Simulation summary

Q: What does PBEsol give for Pt3ZnPbSb in Amm2?
A: The bulk elastic modulus is 126 GPa.

Q: What does MACE-MPA-0 (machine-learned potential) give for AgInS2O8 in C2/m?
A: The bulk elastic modulus is 39 GPa.

Q: What does PET-OMAD-S (machine-learned potential) give for Na2CdSiSe2S2 in C2?
A: The bulk elastic modulus is 29 GPa.

Task: estimate the PET-MAD-S 1.6 (machine-learned potential) result for Hf5NbRu6 in Immm.
Answer: bulk elastic modulus 151 GPa

Q: What does PET-OMAD-S (machine-learned potential) give for Zn2Si2AsP3 in C2?
A: The bulk elastic modulus is 85 GPa.

Task: estimate the PBEsol result for BaVNiAs2 in I-4m2.
Answer: bulk elastic modulus 73 GPa

Q: What does vdW-DF give for Pb2SiGeO6 in Fm-3m?
A: The bulk elastic modulus is 141 GPa.

Task: estimate the PBEsol result for BeSiAs2 in Pmn21.
Answer: bulk elastic modulus 79 GPa

Task: estimate the PBEsol result for Ba6CaMg in I4/mmm.
Answer: bulk elastic modulus 10 GPa

Task: estimate the r²SCAN result for CoPt2Cu2 in R-3m.
Answer: bulk elastic modulus 205 GPa

Task: estimate the r²SCAN result for Ba4Se3Te in I4/mmm.
Answer: bulk elastic modulus 36 GPa

Q: What does PET-OMAD-S (machine-learned potential) give for HfAgZn in I4mm?
A: The bulk elastic modulus is 112 GPa.

Task: estimate the r²SCAN result for Nb2Mn3Si in P63/mmc.
Answer: bulk elastic modulus 168 GPa

Q: What does PET-OMat-S (machine-learned potential) give for NbMoN in P4/nmm?
A: The bulk elastic modulus is 279 GPa.

Q: What does MACE-MPA-0 (machine-learned potential) give for Pt7ZnSi2 in I4/mmm?
A: The bulk elastic modulus is 192 GPa.

Task: estimate the MACE-MPA-0 (machine-learned potential) result for Ba2ZrMnO6 in Fm-3m (remark: not the ground state).
Answer: bulk elastic modulus 132 GPa